First-principles data

[DFT-PBE] CaBeGe (#129), no spin: average volume per atom = 18.8 Å³ per atom
[spin-polarised G₀W₀@HSE06 (with PBE+U's spin-orbit coupling added)] orthorhombic CrVO4 (#63): splitting between majority- and minority-spin CBMs (HSE06-based G0W0, SOC included) = 0.00 eV, Eg (HSE06+G0W0+SOC) = 4.17 eV, offset of the lowest unoccupied d level above the conduction band edge from HSE06-based G₀W₀ including spin-orbit coupling = 0.00 eV
[r2SCAN+rVV10] Be2VN3 (#164): average volume per atom = 8.0 Å³ per atom
[DFT-r2SCAN] LiAlRe2O8 (Cmmm): magnetization M = 0.00 Bohr magnetons per atom